First-principles data

baddeleyite-type hafnium(IV) oxide, defect pair of substitutional tantalum on the hafnium site and substitutional lutetium on the hafnium site, charge -1, spin 1/2, about C1 symmetry, nucleus: Ta with 7 O at 2.00 to 2.24 Å, part of the defect and with the most spin by PBEsol on HSE06 geometries (remark: transition-metal guests' couplings missed their lab check; the orbital term is left out, and may be large; the isotropic part lacks core polarization) → anisotropic hf constant b(¹⁸¹Ta) (defined by A∥ = a + 2b) -61.4 MHz
HfZrO4 (Pc), La on Zr's site next to Ta on Hf's site, polar orthorhombic phase, Hf and Zr in alternate (001) planes, charge +1, spin 1/2, about C1 symmetry, nucleus: Ta with 7 O at 1.93 to 2.24 Å, part of the defect, 5.12 Å from the atom with the most spin by DD-PBE0 on HSE06 geometries (remark: transition-metal guests' couplings missed their lab check; a lower, rearranged state exists; the isotropic part lacks core polarization) → anisotropic hf constant b(¹⁸¹Ta) (defined by A∥ = a + 2b) 0.13 MHz